DFT results

tetragonal BaAuIn₂Ge in I4mm, (100) slab, 7.0 Å thick film | DFT (PBEsol) | density of states within about 0.2 eV of the Fermi energy 0.480 states/eV per atom
RuOsTe4 in P2/m | LC-ωPBE | theoretical widest DOS gap near the Fermi level EF 5.174 eV | theoretical HOMO-LUMO energy gap ΔEHL 5.174 eV
orthorhombic Cr₂TiO₄ in Fddd, neutral oxygen self-interstitial, supercell of 28 atoms | HSE06 hybrid DFT | maximum host-atom displacement Δr_max 0.321 angstrom
SrNi2Si in Pmmn, neutral Ni vacancy, 32-atom cell | WC | density of states within about 0.4 eV of the Fermi energy 0.500 states/eV per atom
La8AuZn2 in C2/m, (110) surface, 10.0 Å film | HSE06 hybrid DFT (remark: doubtful: it includes the strain energy of another functional's geometry) | surface energy σ 0.85 J m-2
Ta2NbP3 in R32, (10-10) surface, 6.6 Å film | DFT (PBEsol) | work function 4.21 eV
triclinic Al₂SnSi₃O₁₁ in P1 | SevenNet-l3i5+D3(BJ) (machine-learned potential) | cell volume per atom 13.6 Å³ per atom
tetragonal CoAl₃ in P4₂/mnm, (100) slab, 9.3 Å thick film | r2SCAN meta-GGA | density of states within about 0.2 eV of the Fermi energy 0.483 states/eV per atom
trigonal Ag₈CuIn₅ in P3m1 | DFT-LDA | density of states within about 0.4 eV of the Fermi energy 0.321 states/eV per atom
hexagonal ordered Ba₀.₅Sr₀.₅ in P6₃/mmc, substitutional potassium impurity at the barium site, 1/18 substitution | HSE06 hybrid DFT | density of states within about 0.4 eV of the Fermi energy 1.247 states/eV per atom
TaCuGe in Pnma, (001) surface, 14.7 Å film | HSE12s+SOC (remark: doubtful: it includes the strain energy of another functional's geometry) | surface energy σ 2.18 J m-2
trigonal AgCu₈In₃ in P3m1, neutral indium-site vacancy (next to 12 Cu and 4 In), supercell of 36 atoms | HSE06 hybrid DFT | density of states within about 0.4 eV of the Fermi energy 0.274 states/eV per atom
monoclinic Ti₂Mo₃Si₄ in P2₁/c, (100) slab, 12.3 Å thick film | HSE12s+SOC | theoretical energy band gap 0.00 eV
β-W-type Nb₃In, substitutional mercury impurity at the indium site, 1/8 substitution | DFT-LDA | density of states within about 0.4 eV of the Fermi energy 1.271 states/eV per atom
AgInSn2 in P4/mmm, (110) surface, 9.3 Å film | r2SCAN meta-GGA (remark: doubtful) | work function 4.11 eV
BiAsSe3 in R3m, Ni substituting for As, 1 in 7 | AK13 (remark: doubtful: the moment doesn't fit the electron count, so bands are partly filled on this k-mesh) | theoretical widest DOS gap near the Fermi level EF 0.907 eV | theoretical HOMO-LUMO energy gap ΔEHL 0.000 eV